PBEsol run on Ca₂CuFeO₃Se (No. 129) finished: speed of sound (shear waves, polycrystal) = 3.040 km s⁻¹, Debye temperature from elastic wave velocities = 422.6 K
vdW-DF run on AuAsO₄ (No. 82) finished: volume = 14.5 A^3/atom